DFT results

Q: What does r2SCAN+U+rVV10 give for the Na3Cu(NO3)4(0001) surface (space group R-3)?
A: The specific surface energy is 0.3 J/m².

Task: estimate the HSE06 result for AgZnBeAlTe4 (space group I-4).
Answer: calculated band gap 2.5 eV